First-principles data

Lu4AuTa11O36 [P-1] by r²SCAN => computed Eg (with SOC) 1.47 eV
GeSi₁₁C₁₂ [Pmc2₁, #26] by HSE => computed Eg (with SOC) 2.95 eV
Ag₈PbMg₁₆CdGa₆S₃₂ [P222, #16] by r²SCANh => computed Eg (with SOC) 1.57 eV, density ρ 3.47 g/cm^3, E_compound − E_competing phases 34 meV per atom
K₃Sr₁₆Sm₅SbAsS₂₂ [P1, #1] by HSE (remark: 4f levels left out) => computed Eg (with SOC) 1.81 eV
AgIn₈Al₇O₂₄ [P-6m2, #187] by r²SCANh => computed Eg (with SOC) 1.68 eV, density ρ 6.03 g/cm^3, E_compound − E_competing phases 65 meV per atom
Y8AuIn7O24 [P-1] by r²SCANh => computed Eg (with SOC) 2.73 eV, density ρ 6.71 g/cm^3, E_compound − E_competing phases 75 meV per atom
Ag5Al25Se2S38 [C2] by HSE => computed Eg (with SOC) 2.14 eV, density ρ 3.30 g/cm^3, E_compound − E_competing phases 40 meV per atom
Rb₁₂Sc₃In₁₁O₂₆ [R3, #146] by HSE => computed Eg (with SOC) 2.77 eV
Sr₇Ag₇CuHg(AsO₄)₈ [P1, #1] by r²SCANh => computed Eg (with SOC) 1.42 eV, density ρ 5.49 g/cm^3
Cs3VMo2(SO4)6 [P-3] by PBE0 => computed Eg (with SOC) 3.00 eV, density ρ 3.48 g/cm^3, E_compound − E_competing phases 1 meV per atom
Na₃Ba₄AgTe₃SeF₄ [Cm, #8] by HSE => computed Eg (with SOC) 2.85 eV
Ca₂₆ZrC₂₇Se₉ [P-6m2, #187] by B3LYP => computed Eg (with SOC) 1.56 eV, density ρ 2.95 g/cm^3, E_compound − E_competing phases 112 meV per atom
ReSb5O12(SO4)4 [P-1] by HSE => computed Eg (with SOC) 2.90 eV
CuMg₃₀InV₁₆O₇₂ [P3, #143] by HSE => computed Eg (with SOC) 1.24 eV
TlAgZn₇Be₇S₁₆ [Cm, #8] by r²SCANh => computed Eg (with SOC) 2.04 eV, E_compound − E_competing phases 70 meV per atom
TcIn₇Ga₂₄P₃₂ [P-43m, #215] by r²SCANh => computed Eg (with SOC) 1.54 eV, density ρ 4.36 g/cm^3, E_compound − E_competing phases 53 meV per atom